Simulation summary

With HSE06 on r²SCAN geometries (VASP), we obtain for Na interstitial at the (111) intrinsic stacking fault in GaP (gallium phosphide) in F-43m, no. 216 (+1 charge state, referenced to its preferred bulk site on the energetically favored side of the polar fault) (remark: not checked against measurements; uncertain by about 0.005 eV from the potential step across the fault) a relative defect energy ΔE at a site with 3 phosphorus and 3 gallium neighbours, 1.5 Å from the fault mid-plane on the cation-face side of -0.554 eV.
With r²SCAN (VASP), we obtain for N solute atom at an As lattice site, coherent TB on (111), in GaAs (gallium arsenide) in F-43m, no. 216 (rotation twin, q = 0, ΔE = E(defect at twin) − E(defect in bulk)) (remark: not checked against measurements) a site energy ΔE in a hexagonal (h) stacking environment, 1.2 Å from the centre of the planar defect towards the cation-terminated face of 0.015 eV, an E_site (cubic stacking, 2.1 Å from the fault midplane toward the anion face) of 0.010 eV, a relative energy of the site with local cubic stacking 4.5 Å from the fault midplane on the cation-face side of 0.005 eV and an E_site (cubic stacking, 5.3 Å from the fault midplane toward the anion face) of -0.001 eV.
With HSE06 on r²SCAN geometries (VASP), we obtain for vanadium substituting for silicon at a (0001) quadruple Shockley-type stacking fault, (4,4) in Zhdanov notation, in SiC (silicon carbide) in P6_3mc, no. 186 (4H polytype, Zhdanov notation read towards the Si face, charge state +1, referenced to its bulk cubic site on the lower-energy side of the polar fault) (remark: not checked against measurements; uncertain by about 0.01 eV from the potential step across the fault) an E_site (hexagonal stacking, 0.9 Å from the fault midplane toward the anion face) of 0.109 eV, a relative energy of the site with local cubic stacking 1.6 Å from the fault midplane on the cation-face side of 0.129 eV and an E_site (cubic stacking, 3.5 Å from the fault midplane toward the anion face) of 0.072 eV.
With r²SCAN (VASP), we obtain for S_Si at the ISF on the (111) plane in Si (silicon) in Fd-3m, no. 227 (charge q = 0, vs. the same site in the bulk crystal) (remark: not checked against measurements) a site energy ΔE in a hexagonal (ABA) stacking environment, 0.4 Å from the central plane of the planar defect of -0.180 eV, a site energy ΔE in a hexagonal (ABA) stacking environment, 2.8 Å from the central plane of the planar defect of 0.071 eV, a relative energy of the site with local cubic stacking at a distance of 3.6 Å from the middle of the fault of -0.100 eV, a relative energy of the site with local cubic stacking at a distance of 5.9 Å from the middle of the fault of 0.046 eV and a relative energy of the site with local cubic stacking at a distance of 9.8 Å from the middle of the fault of -0.006 eV.
Calculations on Sb_Ge at the ISF on the (111) plane in Ge (germanium) in Fd-3m, no. 227 (q = 0, with its own carrier (heavy-doping limit), referenced to the same site in the bulk) with PBEsol on rescaled r²SCAN geometries (VASP) (remark: not checked against measurements) yield a site energy ΔE in a hexagonal (ABA) stacking environment, 0.4 Å from the central plane of the planar defect of -0.065 eV and a site energy ΔE in a hexagonal (ABA) stacking environment, 2.9 Å from the central plane of the planar defect of -0.043 eV.